Calculated properties

formula, space group, theory, cell volume per atom [Å³ per atom]
tetragonal Ba₂PbSnO₆, P4/mmm, DFT-PBEsol, 15